[LAK on r2SCAN geometries] In-Ga-O in the amorphous phase (In:Ga at. ratio 3:1), In atom (bonded to 6 O; 2.45 Å from the defect) at interstitial H (charge -1; as H on metal; nearest metals Ga at 1.5 Å, In at 2.3 Å, In at 2.5 Å, In at 3.3 Å and Ga at 3.4 Å) (remark: such values missed their lab check, which had only other elements; a learned potential made the glass; usually not the lowest form at this charge; includes a lasting rearrangement of the glass): indium-115 quadrupolar coupling C_Q = -261 MHz
[LAK on r2SCAN geometries] low-density amorphous structure of InGaZnO₄ at 5.53 grams per cubic centimetre, In atom (bonded to 6 O; 3.24 Å from the defect) at interstitial H (charge -1; as a hydroxyl; nearest metals Zn at 2.4 Å, Zn at 2.5 Å, Zn at 2.7 Å, In at 3.2 Å and Ga at 3.3 Å) (remark: such values missed their lab check, which had only other elements; a learned potential made the glass; it may ionize in a larger cell; metals trap two of the electrons, and in HSE06 such forms are almost never as stable as charge +1; includes a lasting rearrangement of the glass): indium-115 quadrupolar coupling C_Q = -144 MHz
[HSE06 on r2SCAN geometries] amorphous InGaZnO_x (In/Ga/Zn molar ratio 2/1/2), In atom (bonded to 4 O and 1 H; to 5 O without the defect; 1.89 Å from the defect) at an O vacancy holding one H (charge -1; as H on metal; the missing O was bonded to 3 In and 1 Ga; nearest metals Ga at 1.6 Å, In at 2.2 Å, In at 2.4 Å, In at 2.5 Å and Ga at 3.4 Å) (remark: such values missed their lab check, which had only other elements; a learned potential made the glass; the structure isn't a minimum in HSE06; it may ionize in a larger cell; metals trap two of the electrons, and in HSE06 such forms are almost never as stable as charge +1): indium-115 quadrupolar coupling C_Q = 192 MHz
[HSE06 on r2SCAN geometries] amorphous InGaZnO_x (In/Ga/Zn molar ratio 4/2/3), In atom (with a share of the trapped electrons; neighbours O at 2.18, 2.21 and 2.21 Å; nearest metal Zn at 2.65 Å; 3.98 Å from the defect) at an O vacancy holding one H (charge -1; as H on metal; the missing O was bonded to 2 In and 2 Zn; nearest metals Zn at 1.8 Å, Zn at 1.9 Å, In at 2.1 Å, In at 2.5 Å and Zn at 3.6 Å) (remark: such values missed their lab check, which had only other elements; a learned potential made the glass; it may ionize in a larger cell; metals trap two of the electrons, and in HSE06 such forms are almost never as stable as charge +1; the sign means little, as η is near 1): indium-115 quadrupolar coupling C_Q = 320 MHz, EFG asymmetry parameter η = 0.89
[HSE06 on r2SCAN geometries] amorphous InGaZnO_x (In/Ga/Zn molar ratio 5/1/3), In atom (bonded to 5 O and 1 H; to 5 O without the defect; 2.08 Å from the defect) at an O vacancy holding two H (charge 0; as two H on metals; the missing O was bonded to 3 In and 1 Zn; nearest metals In at 1.9 Å, In at 2.5 Å, In at 2.5 Å, Zn at 2.6 Å and In at 3.6 Å) (remark: such values missed their lab check, which had only other elements; a learned potential made the glass): indium-115 quadrupolar coupling C_Q = -290 MHz
[HSE06 on r2SCAN geometries] amorphous In-Zn oxide (In:Zn = 1:1), In atom (bonded to 6 O at 2.08 to 2.27 Å), defect-free, quenched sample 2 (remark: such values missed their lab check, which had only other elements; a learned potential made the glass): indium-115 quadrupolar coupling C_Q = 134 MHz
[r2SCAN] amorphous InGaZnO_x (In/Ga/Zn molar ratio 1/3/2), In atom (bonded to 5 O; 3.42 Å from the defect) at an O vacancy (charge 0; the missing O was bonded to 1 In, 1 Ga and 1 Zn; nearest metals Ga at 1.4 Å, Zn at 1.6 Å, In at 2.4 Å, Ga at 3.1 Å and In at 3.4 Å) (remark: such values missed their lab check, which had only other elements; a learned potential made the glass): indium-115 quadrupolar coupling C_Q = -266 MHz, EFG asymmetry parameter η = 0.64
[r2SCAN] amorphous InGaZnO_x (In/Ga/Zn molar ratio 2/1/1), In atom (bonded to 6 O at 2.09 to 2.45 Å), defect-free, melt-quenched sample 4 (remark: such values missed their lab check, which had only other elements; a learned potential made the glass): indium-115 quadrupolar coupling C_Q = -164 MHz, EFG asymmetry parameter η = 0.48